Relaxed structures from a DFT study of these cases:
- the reaction In(N2H4)* + N2H4(g) → In(N2H4)2* at a top In atom (originally bonded to 6 F) on InF3(01-12)
- the reaction In(N2H4)2* + 3 F* → In vacancy + InF3(N2H4)2(g) at a top In atom (originally bonded to 6 F) on InF3(01-12)
- the reaction In* + 3 F* → In vacancy + InF3(g) at a top In atom (originally bonded to 6 F) on InF3(01-12)
- the reaction In* + 3 F* + 2 N2H4(g) → In vacancy + InF3(N2H4)2(g) at a top In atom (originally bonded to 6 F) on InF3(01-12)
- the vacancy left by removing a top In atom (originally bonded to 6 F) and 3 F on InF3(01-12)
- the etch reaction InF3(s) + 2 N2H4(g) → InF3(N2H4)2(g) of bulk InF3 (R-3c)
- a top In atom (originally bonded to 6 F) carrying 1 N2H4 on InF3(01-12)
- a top In atom (originally bonded to 6 F) carrying 2 N2H4 on InF3(01-12)

They can include metastable forms and reference structures, such as a clean host or a free molecule. Learned potentials proposed many of the starting structures, and made any amorphous part.

A slab (F72H8In24N4), relaxed in r2SCAN+rVV10 with the first 24 atoms held:
108
Lattice="11.4597 0 0 5.7299 10.2496 0 0 0 30" pbc="T T F"
F 4.925 1.24 6.003
F 10.655 1.24 6.003
F 7.801 6.435 6
F 13.531 6.436 6
F 10.554 8.828 6.565
F 16.284 8.828 6.565
F 7.689 9.105 6.56
F 13.419 9.105 6.56
F 5.389 3.709 6.727
F 11.118 3.709 6.727
F 2.524 3.971 6.723
F 8.254 3.971 6.723
In 0.406 0.037 7.272
In 6.136 0.037 7.272
F 1.966 1.437 7.312
F 7.696 1.437 7.312
In 3.796 2.465 7.317
In 9.526 2.465 7.317
In 6.662 5.218 7.319
In 12.392 5.218 7.319
F 4.825 6.239 7.313
F 10.555 6.239 7.314
In 9 7.645 7.278
In 14.73 7.645 7.277
F 4.699 0.977 8.474
F 10.492 1.062 8.507
F 7.57 6.704 8.467
F 13.293 6.715 8.466
F 9.492 3.458 9.132
F 15.394 8.372 9.103
F 12.454 9.526 9.1
F 3.714 3.362 9.182
F 6.636 4.28 9.174
F 12.34 4.303 9.204
F 9.641 8.303 9.159
F 6.757 9.649 9.178
F 8.707 0.859 10.442
F 5.865 6.722 10.501
F 3.023 0.829 10.614
F 6.015 1.75 10.575
F 14.536 5.863 10.609
F 11.582 6.672 10.621
F 11.765 1.728 10.72
F 8.826 5.886 10.651
In 9.868 2.505 10.916
In 4.138 2.52 11.033
In 12.715 5.024 11.143
In 6.975 5.067 11.085
In 9.825 7.62 11.148
In 15.542 7.618 11.052
In 12.674 10.217 11.062
In 6.987 10.218 11.249
F 13.664 8.428 11.363
F 8.138 3.422 11.59
F 5.147 4.24 11.583
F 8.005 8.469 11.627
F 10.886 9.332 11.608
F 16.621 9.311 11.576
F 2.361 3.365 11.708
F 10.914 4.125 11.71
F 9.943 1.594 12.807
F 4.49 1.685 12.887
F 4.445 6.793 12.935
F 7.116 0.646 13.019
F 7.242 5.92 12.984
F 13.069 5.746 13.067
F 10.115 6.923 13.1
F 1.467 0.608 13.248
F 14.758 9.121 13.595
F 6.57 3.408 13.662
F 12.066 3.362 14.106
F 3.731 4.122 14.418
F 8.987 9.057 14.463
In 10.323 2.458 14.587
F 12.11 8.465 14.631
F 5.978 8.951 14.586
In 5.017 2.504 14.709
F 9.125 4.09 14.714
In 7.212 5.012 14.834
In 4.354 7.747 14.764
In 13.381 10.051 14.852
In 13.276 4.874 14.951
In 10.275 7.513 15.094
In 1.794 0.034 15.324
F 3.358 1.497 15.309
F 8.682 1.519 15.408
F 11.447 5.817 15.44
F 5.754 6.38 15.516
F 14.342 6.55 15.541
F 6.043 0.899 15.584
F 8.488 6.414 15.628
F 11.404 1.147 15.676
F 6.107 3.74 16.092
F 14.794 9.09 16.119
H 7.298 7.742 16.497
F 13.282 3.834 16.647
F 10.181 8.345 16.89
N 7.308 8.665 16.925
H 5.362 9.154 17.122
H 1.947 2.134 17.171
N 1.933 1.125 17.36
H 3.847 0.558 17.516
H 8.136 8.736 17.519
N 6.143 8.925 17.731
H 1.097 0.874 17.878
N 3.053 0.665 18.14
H 5.896 8.089 18.25
H 3.297 1.376 18.822

A slab (F72H8In24N4), relaxed in r2SCAN+rVV10 with the first 24 atoms held:
108
Lattice="11.4597 0 0 5.7299 10.2496 0 0 0 30" pbc="T T F"
F 4.925 1.24 6.003
F 10.655 1.24 6.003
F 7.801 6.435 6
F 13.531 6.436 6
F 10.554 8.828 6.565
F 16.284 8.828 6.565
F 7.689 9.105 6.56
F 13.419 9.105 6.56
F 5.389 3.709 6.727
F 11.118 3.709 6.727
F 2.524 3.971 6.723
F 8.254 3.971 6.723
In 0.406 0.037 7.272
In 6.136 0.037 7.272
F 1.966 1.437 7.312
F 7.696 1.437 7.312
In 3.796 2.465 7.317
In 9.526 2.465 7.317
In 6.662 5.218 7.319
In 12.392 5.218 7.319
F 4.825 6.239 7.313
F 10.555 6.239 7.314
In 9 7.645 7.278
In 14.73 7.645 7.277
F 4.715 0.991 8.483
F 10.482 1.033 8.496
F 7.561 6.715 8.464
F 13.278 6.726 8.459
F 9.637 8.333 9.145
F 15.375 8.381 9.108
F 12.468 9.556 9.116
F 3.719 3.364 9.18
F 9.44 3.364 9.182
F 6.616 4.298 9.181
F 12.367 4.27 9.169
F 6.757 9.653 9.181
F 11.59 6.731 10.537
F 5.859 6.761 10.512
F 8.732 0.842 10.569
F 2.998 0.858 10.622
F 5.998 1.749 10.638
F 8.795 5.911 10.637
F 14.532 5.884 10.559
F 11.711 1.732 10.804
In 4.124 2.538 11.042
In 9.826 2.534 11.051
In 6.95 5.097 11.088
In 12.698 5.064 11.073
In 9.825 7.626 11.121
In 15.523 7.63 11.056
In 12.666 10.213 11.09
In 6.968 10.215 11.239
F 13.643 8.419 11.399
F 10.834 4.278 11.529
F 8.069 3.448 11.646
F 5.119 4.269 11.574
F 7.997 8.463 11.584
F 10.866 9.344 11.625
F 16.608 9.307 11.597
F 2.368 3.437 11.691
F 4.379 1.749 12.943
F 4.383 6.691 12.909
F 9.895 1.759 12.997
F 13.051 5.814 12.997
F 7.237 5.883 13.016
F 10.208 6.882 13.045
F 7.106 0.629 13.063
F 1.478 0.564 13.248
F 11.995 3.399 13.647
F 14.809 9.061 13.611
F 6.422 3.411 13.687
F 8.924 8.941 14.232
F 6.039 8.667 14.495
F 12.14 8.522 14.678
In 5.005 2.382 14.801
In 10.523 2.508 14.816
F 9.118 4.015 14.823
In 13.046 4.787 14.796
In 4.321 7.595 14.754
F 3.4 3.767 14.882
In 7.233 4.939 14.853
In 13.503 10.07 14.868
In 10.271 7.571 15.01
In 7.525 10.091 15.254
F 3.52 1.121 15.419
F 11.387 0.809 15.532
F 11.431 5.908 15.454
F 5.69 6.218 15.547
F 14.288 6.314 15.471
F 8.848 1.457 15.551
F 8.493 6.413 15.57
F 6.195 0.905 15.666
F 12 3.44 16.125
F 6.108 3.662 16.131
F 14.793 8.903 16.128
H 7.264 7.629 16.497
F 10.035 8.491 16.759
N 7.246 8.56 16.908
H 5.303 9.096 17.008
H 1.866 2.01 17.148
N 1.849 1.01 17.333
H 8.045 8.658 17.534
H 3.727 0.384 17.588
N 6.044 8.832 17.651
H 0.976 0.771 17.796
H 5.749 7.992 18.138
N 2.915 0.548 18.176
H 3.152 1.257 18.861

A slab (F72H8In24N4), relaxed in r2SCAN+rVV10 with the first 24 atoms held:
108
Lattice="11.4597 0 0 5.7299 10.2496 0 0 0 30" pbc="T T F"
F 4.925 1.24 6.003
F 10.655 1.24 6.003
F 7.801 6.435 6
F 13.531 6.436 6
F 10.554 8.828 6.565
F 16.284 8.828 6.565
F 7.689 9.105 6.56
F 13.419 9.105 6.56
F 5.389 3.709 6.727
F 11.118 3.709 6.727
F 2.524 3.971 6.723
F 8.254 3.971 6.723
In 0.406 0.037 7.272
In 6.136 0.037 7.272
F 1.966 1.437 7.312
F 7.696 1.437 7.312
In 3.796 2.465 7.317
In 9.526 2.465 7.317
In 6.662 5.218 7.319
In 12.392 5.218 7.319
F 4.825 6.239 7.313
F 10.555 6.239 7.314
In 9 7.645 7.278
In 14.73 7.645 7.277
F 4.705 0.98 8.474
F 10.494 1.068 8.509
F 7.571 6.703 8.468
F 13.294 6.711 8.467
F 9.5 3.476 9.123
F 15.391 8.369 9.106
F 12.454 9.524 9.101
F 3.708 3.353 9.188
F 6.642 4.278 9.173
F 12.329 4.303 9.207
F 9.639 8.309 9.156
F 6.761 9.648 9.174
F 8.697 0.871 10.416
F 5.865 6.719 10.501
F 3.031 0.828 10.613
F 6.007 1.753 10.591
F 14.529 5.866 10.616
F 11.575 6.664 10.613
F 11.776 1.733 10.701
F 8.83 5.886 10.652
In 9.875 2.504 10.892
In 4.133 2.523 11.05
In 12.71 5.024 11.144
In 6.977 5.063 11.087
In 9.824 7.625 11.142
In 15.545 7.618 11.057
In 12.677 10.22 11.062
In 6.991 10.222 11.243
F 13.67 8.436 11.378
F 8.149 3.421 11.587
F 5.142 4.248 11.577
F 8.005 8.473 11.628
F 10.887 9.335 11.602
F 16.624 9.319 11.56
F 2.353 3.367 11.715
F 10.927 4.095 11.75
F 9.954 1.58 12.771
F 4.462 1.7 12.918
F 7.116 0.657 13.014
F 7.237 5.933 12.973
F 4.431 6.819 12.95
F 13.051 5.749 13.066
F 10.132 6.934 13.089
F 1.494 0.643 13.231
F 14.798 9.177 13.597
F 6.554 3.432 13.661
F 12.106 3.352 14.206
F 3.727 4.124 14.428
In 10.304 2.494 14.528
F 6.071 8.901 14.527
F 9.039 9.106 14.461
F 9.133 4.14 14.645
F 12.136 8.486 14.627
In 5.022 2.513 14.733
In 7.209 5.038 14.832
In 4.386 7.802 14.775
In 13.404 10.081 14.853
In 13.297 4.928 14.963
In 10.298 7.542 15.074
In 1.786 0.069 15.301
F 3.386 1.498 15.406
F 8.652 1.595 15.374
F 11.455 5.842 15.44
F 5.753 6.395 15.512
F 14.345 6.62 15.515
F 6.057 0.906 15.587
F 11.318 1.081 15.559
F 8.507 6.446 15.586
F 6.127 3.753 16.096
F 14.829 9.147 16.118
H 7.283 7.817 16.413
F 13.36 3.959 16.703
F 10.22 8.336 16.904
N 7.471 8.698 16.884
H 1.842 2.29 17.044
N 1.737 1.299 17.307
H 8.425 8.582 17.252
H 3.577 0.657 17.73
H 5.696 9.182 17.68
H 0.833 1.193 17.752
N 6.561 8.762 18.013
N 2.738 0.883 18.257
H 6.987 9.427 18.655
H 2.976 1.675 18.849

A slab (F72H8In24N4), relaxed in r2SCAN+rVV10 with the first 24 atoms held:
108
Lattice="11.4597 0 0 5.7299 10.2496 0 0 0 30" pbc="T T F"
F 4.925 1.24 6.003
F 10.655 1.24 6.003
F 7.801 6.435 6
F 13.531 6.436 6
F 10.554 8.828 6.565
F 16.284 8.828 6.565
F 7.689 9.105 6.56
F 13.419 9.105 6.56
F 5.389 3.709 6.727
F 11.118 3.709 6.727
F 2.524 3.971 6.723
F 8.254 3.971 6.723
In 0.406 0.037 7.272
In 6.136 0.037 7.272
F 1.966 1.437 7.312
F 7.696 1.437 7.312
In 3.796 2.465 7.317
In 9.526 2.465 7.317
In 6.662 5.218 7.319
In 12.392 5.218 7.319
F 4.825 6.239 7.313
F 10.555 6.239 7.314
In 9 7.645 7.278
In 14.73 7.645 7.277
F 4.714 0.991 8.483
F 10.481 1.033 8.496
F 7.561 6.715 8.464
F 13.278 6.727 8.459
F 9.638 8.333 9.145
F 15.375 8.382 9.108
F 12.468 9.556 9.116
F 3.719 3.365 9.18
F 9.441 3.364 9.182
F 6.616 4.299 9.182
F 12.367 4.271 9.17
F 6.758 9.654 9.182
F 11.589 6.732 10.536
F 5.858 6.761 10.511
F 8.731 0.844 10.568
F 2.998 0.859 10.622
F 5.998 1.749 10.637
F 8.795 5.911 10.636
F 14.531 5.885 10.56
F 11.71 1.734 10.803
In 4.124 2.539 11.041
In 9.826 2.535 11.051
In 6.949 5.099 11.088
In 12.697 5.066 11.073
In 9.824 7.627 11.12
In 15.523 7.631 11.056
In 12.666 10.214 11.09
In 6.967 10.217 11.24
F 13.643 8.42 11.398
F 10.834 4.279 11.53
F 8.068 3.449 11.646
F 5.118 4.271 11.573
F 7.996 8.464 11.581
F 10.866 9.345 11.626
F 16.607 9.308 11.596
F 2.368 3.439 11.691
F 4.381 1.753 12.942
F 4.383 6.692 12.908
F 9.895 1.759 12.996
F 13.05 5.815 12.998
F 7.238 5.885 13.016
F 10.209 6.882 13.044
F 7.105 0.631 13.063
F 1.475 0.566 13.248
F 11.995 3.399 13.649
F 14.806 9.062 13.611
F 6.421 3.415 13.687
F 8.917 8.937 14.227
F 6.036 8.67 14.494
F 12.135 8.526 14.674
In 5.005 2.385 14.801
In 10.522 2.508 14.816
F 9.117 4.016 14.82
In 13.044 4.788 14.797
In 4.318 7.597 14.754
F 3.395 3.763 14.888
In 7.232 4.941 14.854
In 13.501 10.072 14.867
In 10.268 7.573 15.007
In 7.525 10.089 15.254
F 3.524 1.114 15.411
F 11.387 0.811 15.533
F 11.431 5.913 15.456
F 5.69 6.221 15.546
F 14.287 6.316 15.471
F 8.849 1.457 15.552
F 8.493 6.414 15.573
F 6.194 0.907 15.667
F 11.998 3.441 16.125
F 6.107 3.663 16.132
F 14.789 8.905 16.129
H 7.249 7.629 16.498
F 10.029 8.5 16.753
N 7.239 8.56 16.909
H 5.299 9.108 17.011
H 1.876 2.013 17.13
N 1.855 1.015 17.325
H 8.039 8.651 17.534
H 3.73 0.378 17.583
N 6.039 8.839 17.654
H 0.983 0.786 17.792
H 5.739 8 18.139
N 2.921 0.557 18.171
H 3.166 1.274 18.844

A slab (F72H8In24N4), relaxed in r2SCAN+rVV10 with the first 24 atoms held:
108
Lattice="11.4597 0 0 5.7299 10.2496 0 0 0 30" pbc="T T F"
F 4.925 1.24 6.003
F 10.655 1.24 6.003
F 7.801 6.435 6
F 13.531 6.436 6
F 10.554 8.828 6.565
F 16.284 8.828 6.565
F 7.689 9.105 6.56
F 13.419 9.105 6.56
F 5.389 3.709 6.727
F 11.118 3.709 6.727
F 2.524 3.971 6.723
F 8.254 3.971 6.723
In 0.406 0.037 7.272
In 6.136 0.037 7.272
F 1.966 1.437 7.312
F 7.696 1.437 7.312
In 3.796 2.465 7.317
In 9.526 2.465 7.317
In 6.662 5.218 7.319
In 12.392 5.218 7.319
F 4.825 6.239 7.313
F 10.555 6.239 7.314
In 9 7.645 7.278
In 14.73 7.645 7.277
F 4.686 0.954 8.468
F 10.471 1.005 8.486
F 7.574 6.72 8.468
F 13.304 6.699 8.467
F 9.636 8.376 9.119
F 15.33 8.35 9.142
F 12.509 9.534 9.089
F 6.809 9.609 9.127
F 3.69 3.309 9.222
F 9.492 3.402 9.16
F 12.381 4.29 9.192
F 6.565 4.395 9.228
F 8.747 0.878 10.543
F 11.584 6.728 10.485
F 5.817 6.799 10.541
F 5.932 1.756 10.606
F 14.536 5.865 10.634
F 11.655 1.756 10.743
F 8.797 5.907 10.687
F 3.011 0.896 10.783
In 6.944 -0.001 11.031
In 4.129 2.602 11.134
In 9.78 2.6 11.057
In 12.686 5.087 11.106
In 15.484 7.633 11.125
In 9.825 7.655 11.074
In 6.932 10.209 11.112
In 6.929 5.166 11.182
F 7.936 3.391 11.493
F 7.978 8.473 11.525
F 13.642 8.48 11.528
F 10.878 9.374 11.524
F 16.547 9.357 11.514
F 10.877 4.257 11.61
F 5.085 4.332 11.66
F 2.292 3.395 11.784
F 10.309 6.921 12.949
F 7.119 0.709 12.961
F 13.048 5.876 13.012
F 7.026 6.106 13.035
F 4.43 1.879 13.093
F 9.954 1.953 13.052
F 4.327 6.994 13.09
N 0.924 0.494 13.28
H 11.542 1.079 13.297
H 2.146 2.047 13.591
F 9.039 4.579 13.71
F 15.05 9.415 13.727
F 6.562 3.584 13.773
H 6.402 9.911 13.834
F 9.327 9.342 13.904
H 2.785 0.551 13.96
N 1.95 1.159 14.053
F 11.827 3.658 14.091
F 3.471 4.015 14.442
F 12.228 8.559 14.652
In 9.943 3.129 14.837
In 10.284 7.803 14.811
In 13.462 10.222 14.794
In 5.083 2.714 14.905
In 13.158 5.056 14.915
In 7.363 5.194 14.934
In 15.855 7.898 14.982
F 8.409 1.817 15.339
F 5.981 9.124 15.303
F 8.505 6.891 15.429
F 5.968 0.874 15.493
F 11.405 6.112 15.486
F 5.759 6.432 15.522
F 14.38 6.547 15.61
F 11.058 1.696 15.809
F 3.723 1.871 16.208
F 6.103 3.952 16.202
F 8.878 4.294 16.193
H 7.848 8.75 16.169
F 14.567 9.129 16.192
In 1.644 1.44 16.266
F 13.028 3.615 16.407
H 10.278 10.043 16.444
N 9.78 9.166 16.613
N 8.36 9.481 16.662
H 10.078 8.808 17.517
H 8.049 9.494 17.632
F 1.35 1.1 18.172

A slab (F72H8In24N4), relaxed in r2SCAN+rVV10 with the first 24 atoms held:
108
Lattice="11.4597 0 0 5.7299 10.2496 0 0 0 30" pbc="T T F"
F 4.925 1.24 6.003
F 10.655 1.24 6.003
F 7.801 6.435 6
F 13.531 6.436 6
F 10.554 8.828 6.565
F 16.284 8.828 6.565
F 7.689 9.105 6.56
F 13.419 9.105 6.56
F 5.389 3.709 6.727
F 11.118 3.709 6.727
F 2.524 3.971 6.723
F 8.254 3.971 6.723
In 0.406 0.037 7.272
In 6.136 0.037 7.272
F 1.966 1.437 7.312
F 7.696 1.437 7.312
In 3.796 2.465 7.317
In 9.526 2.465 7.317
In 6.662 5.218 7.319
In 12.392 5.218 7.319
F 4.825 6.239 7.313
F 10.555 6.239 7.314
In 9 7.645 7.278
In 14.73 7.645 7.277
F 4.725 0.993 8.475
F 10.427 0.952 8.463
F 7.587 6.705 8.473
F 13.302 6.709 8.466
F 9.618 8.377 9.124
F 6.75 9.522 9.106
F 12.489 9.535 9.108
F 9.472 3.333 9.197
F 3.724 3.393 9.17
F 12.362 4.329 9.205
F 6.554 4.382 9.22
F 15.336 8.351 9.164
F 2.984 0.937 10.476
F 11.575 6.759 10.523
F 8.743 0.827 10.635
F 5.953 1.741 10.629
F 5.83 6.815 10.561
F 11.594 1.743 10.655
F 8.761 5.897 10.711
F 14.514 5.934 10.694
In 1.216 0.004 11.026
In 4.117 2.582 11.042
In 9.751 2.58 11.138
In 12.675 5.112 11.132
In 9.788 7.642 11.077
In 12.646 10.216 11.07
In 6.889 5.132 11.175
In 15.521 7.683 11.158
F 7.898 3.368 11.512
F 7.982 8.538 11.548
F 10.813 9.377 11.544
F 10.881 4.235 11.644
F 5.037 4.307 11.624
F 13.666 8.483 11.59
F 2.273 3.377 11.661
F 16.656 9.361 11.686
F 4.282 1.696 12.941
H 1.302 1.989 12.856
N 1.557 1.008 12.996
F 10.216 6.922 12.969
F 7.036 0.524 13.05
F 9.965 1.896 13.096
F 12.951 5.735 13.101
F 6.936 5.949 13.067
F 4.327 7.021 13.116
H 2.562 0.996 13.189
F 6.394 3.368 13.755
F 8.955 4.424 13.785
F 15.08 9.391 13.93
H 5.778 10.241 13.852
F 8.989 9.096 14.104
N 0.868 0.515 14.155
F 11.821 3.418 14.198
F 3.443 3.934 14.375
H 11.96 1.309 14.694
In 4.858 2.469 14.835
F 12.02 8.424 14.759
In 9.867 3.007 14.95
In 7.176 4.948 14.946
In 10.154 7.508 14.941
In 13.314 10.055 14.917
In 13.111 4.861 15.002
In 15.759 7.752 15.082
F 8.327 1.649 15.342
F 8.282 6.71 15.372
F 5.819 0.752 15.537
F 3.204 1.391 15.527
F 11.22 5.822 15.485
F 5.553 6.174 15.502
F 14.191 6.524 15.563
In 7.877 9.793 15.732
F 5.96 8.767 15.822
F 10.954 1.785 16.127
F 5.853 3.684 16.176
F 8.643 4.126 16.249
F 14.472 9 16.305
F 9.498 8.715 16.572
F 13.174 3.894 16.727
H 11.944 0.872 17.273
N 1.365 0.441 17.588
H 1.979 2.332 17.732
H 3.076 1.239 18.245
N 2.092 1.481 18.292
H 6.84 9.983 18.271

A slab (F72H8In24N4), relaxed in r2SCAN+rVV10 with the first 24 atoms held:
108
Lattice="11.4597 0 0 5.7299 10.2496 0 0 0 30" pbc="T T F"
F 4.925 1.24 6.003
F 10.655 1.24 6.003
F 7.801 6.435 6
F 13.531 6.436 6
F 10.554 8.828 6.565
F 16.284 8.828 6.565
F 7.689 9.105 6.56
F 13.419 9.105 6.56
F 5.389 3.709 6.727
F 11.118 3.709 6.727
F 2.524 3.971 6.723
F 8.254 3.971 6.723
In 0.406 0.037 7.272
In 6.136 0.037 7.272
F 1.966 1.437 7.312
F 7.696 1.437 7.312
In 3.796 2.465 7.317
In 9.526 2.465 7.317
In 6.662 5.218 7.319
In 12.392 5.218 7.319
F 4.825 6.239 7.313
F 10.555 6.239 7.314
In 9 7.645 7.278
In 14.73 7.645 7.277
F 4.712 0.976 8.478
F 10.484 1.022 8.494
F 7.527 6.748 8.456
F 13.267 6.728 8.453
F 15.353 8.326 9.136
F 9.643 8.381 9.118
F 6.826 9.635 9.134
F 12.483 9.555 9.117
F 3.722 3.313 9.223
F 9.491 3.403 9.16
F 6.611 4.335 9.195
F 12.366 4.294 9.186
F 8.71 0.926 10.486
F 8.848 5.944 10.543
F 11.618 6.792 10.532
F 14.53 5.916 10.577
F 5.885 6.822 10.643
F 5.952 1.778 10.679
F 11.751 1.793 10.724
F 3.027 0.909 10.782
In 9.859 2.561 11.028
In 6.951 0.008 11.068
In 7.01 5.144 11.086
In 12.694 5.109 11.08
In 9.837 7.673 11.08
In 15.514 7.653 11.135
In 6.939 10.224 11.147
In 4.136 2.609 11.157
F 16.52 9.43 11.409
F 13.678 8.519 11.547
F 8.087 3.463 11.595
F 5.171 4.334 11.621
F 10.855 4.299 11.581
F 8.026 8.518 11.566
F 10.879 9.391 11.61
F 2.384 3.514 11.757
F 7.497 5.954 12.948
F 7.227 0.79 12.974
F 9.958 1.885 12.998
F 12.929 5.886 13.007
F 4.093 6.799 13.028
F 10.163 6.939 13.011
F 1.237 0.495 13.154
F 4.374 1.987 13.188
F 12.144 3.398 13.722
F 6.571 3.617 13.746
F 15.181 9.364 13.747
F 6.208 8.249 13.871
F 12.179 8.69 14.29
F 9.063 9.213 14.285
H 2.667 1.669 14.359
In 10.567 2.606 14.836
In 13.074 4.926 14.827
In 13.579 10.194 14.764
F 9.314 4.264 14.878
In 7.435 5.19 14.859
In 4.357 7.697 14.911
In 10.414 7.747 14.893
In 5.218 2.723 14.987
F 3.444 3.909 14.961
In 7.112 9.657 15.039
N 2.508 1.365 15.321
F 5.597 6.02 15.296
F 8.861 1.637 15.505
F 11.466 6.07 15.481
F 11.391 0.891 15.609
F 6.297 1.021 15.587
F 14.295 6.386 15.571
F 8.541 6.806 15.571
H 1.927 2.071 15.772
H 4.195 0.422 15.88
N 3.781 1.354 15.992
F 14.403 8.895 16.113
F 12.054 3.544 16.159
F 6.519 3.821 16.248
F 5.597 8.6 16.297
F 10.501 8.798 16.618
H 3.571 1.43 16.989
H 8.919 9.078 17.166
N 7.91 9.284 17.15
H 7.385 8.469 17.456
H 0.949 0.465 17.783
N 1.912 0.193 17.967
H 7.691 10.177 18.946
